First-principles data

- Ta7WN8 (P-3m1): MACE-MPA-0 (machine-learned potential) atomic volume 11 Å^3/atom
- rhombohedral SnMo$_{3}$Se$_{8}$ (R$\bar{3}$, No. 148): PBEsol+SOC net spin moment 0.3 μB/atom
- tetragonal Mg$_{4}$ZnO$_{5}$ (I4/mmm, No. 139), +2.4% biaxial strain in the (001) plane: rigid-ion Morse (force field) E$_{strain}$ 9.957 meV per atom, ⟨σ$_{∥}$⟩ (tension positive) 6.610 GPa
- BaMg2As2O8 (R-3), at 1.5 GPa: DFT (PBEsol) calculated direct band gap 3.645 eV
- orthorhombic SrGa$_{2}$Se$_{2}$Te$_{2}$ (Cccm, No. 66): vdW-DF3-opt1 m$_{e}$* 0.31 m_0
- monoclinic LaBrClI (Pm, No. 6), +1.12% shear strain between [100] and [010]: DFT (PBEsol) calculated direct band gap 2.628 eV
- UNI (P4/nmm): LDA (VWN) (remark: doubtful) electronic density of states near the Fermi level (within about 0.2 eV) 1.911 states/eV per atom, spin polarization P close to the Fermi level 99.94 %
- tetragonal Cs$_{2}$SrMgBi$_{2}$ (P$\bar{4}$m2, No. 115): DFT-LDA calculated VBM–CBM gap 0.6 eV